crystal; symmetry; functional; calculated widest gap near the Fermi level [eV]; calculated gap between filled and empty levels [eV]
monoclinic SnSi5C6; Cm; PBE0@PBE; 2.387; 2.387
tetragonal Al3PAs2; I-4m2; HSE06@PBE; 2.107; 2.107